Computed values

Formula  System  Method  Remark  Result
hcp-Zr symmetric tilt GB, GB plane (22$\bar{4}$3), tilt axis [1$\bar{1}$00]  -  RPBE  not checked against measurements; may depend on the cell's size; the boundary is a wide layer  work of separation, W$_{sep}$ 2.68 J/m2
bcc Mo(001)/Mo(001) interface with 6.7 × 10¹⁴ N atoms/cm² between the two sides  listed from the bottom up, close-packed rows parallel  RPBE  the same calculation in r2SCAN missed its lab check; an idealized interface  work of separation at the weakest cut 3.54 J/m2